First-principles data

According to r²SCAN+SOC, the (100) surface of Au4Cu3 (space group I4/mmm) (4.4 Å film) (remark: doubtful: it includes the strain energy of another functional's geometry) has a surface energy per unit area of 1.38 J m⁻². At the PBEsol+D3 level, the (100) surface of CdTe (space group Pmmn) (11.5 Å film) (remark: doubtful: it includes the strain energy of another functional's geometry) shows a surface energy per unit area of 0.37 J m⁻². At the rigid-ion Morse (force field) level, the (100) surface of θ-Al2O3 (space group C2/m) (5.7 Å film) shows a surface energy per unit area of 1.70 J m⁻². In the lab, Al2O3 (phase not stated) shows a mean surface energy of 0.905 J/m² (face). According to r2SCAN meta-GGA, the (10-10) surface of Ag2V3S6Te (space group P-62m) (4.7 Å film) has a surface energy per unit area of 0.98 J m⁻². At the r2SCAN meta-GGA level, the (11-20) surface of BaCa2Br6 (space group P-31m) (11.0 Å film) shows a surface energy per unit area of 0.27 J m⁻². At the PET-OMat-S (machine-learned potential) level, the (10$\bar{1}$1) surface plane of V$_7$W$_6$ (space group R$\bar{3}$m) (4.2-Å-thick slab) shows a surface energy per unit area of 2.88 J m⁻². According to r2SCAN meta-GGA, the (100) surface of BaSO4 (space group Pnma) (8.8 Å film) has a surface energy per unit area of 0.63 J m⁻². At the HSE06 hybrid DFT level, the (100) surface of K2LiScCl6 (space group I4/m) (3.4 Å film) shows a surface energy per unit area of 0.31 J m⁻². At the r2SCAN meta-GGA level, the (0001) surface plane of CsMo$_3$Te$_3$ (space group P6$_3$/m) (11.4-Å-thick slab) shows a surface energy per unit area of 0.66 J m⁻². At the DFT-LDA level, the (100) surface of PtNi4Cu4 (space group I4/mmm) (15.2 Å film) (remark: doubtful: it includes the strain energy of another functional's geometry) shows a surface energy per unit area of 2.99 J m⁻². According to r²SCAN+SOC, the (110) surface plane of ordered Mg$_{1.5}$Zn$_{0.5}$Au (space group P4/mmm) (11.7-Å-thick slab) (remark: doubtful: it includes the strain energy of another functional's geometry) has a surface energy per unit area of 0.87 J m⁻². At the r²SCAN+rVV10 level, the (001) surface plane of Cu$_3$ZnAl$_2$ (space group Imma) (18.8-Å-thick slab) (remark: doubtful: it includes the strain energy of another functional's geometry) shows a surface energy per unit area of 1.34 J m⁻². According to DFT (PBEsol), the (110) surface plane of LiTaIrAl (space group F$\bar{4}$3m) (15.1-Å-thick slab) has a surface energy per unit area of 2.51 J m⁻². At the r2SCAN meta-GGA level, the (001) surface plane of BaIr$_4$Ge$_6$ (space group I$\bar{4}$2m) (4.5-Å-thick slab) shows a surface energy per unit area of 1.27 J m⁻². At the PET-OMat-S (machine-learned potential) level, the (110) surface plane of antifluorite Rb$_2$O (19.0-Å-thick slab) shows a surface energy per unit area of 0.21 J m⁻². At the r2SCAN meta-GGA level, the (11$\bar{2}$0) surface plane of Hf$_4$AuC$_2$P (space group P$\bar{6}$m2) (8.3-Å-thick slab) shows a surface energy per unit area of 2.18 J m⁻².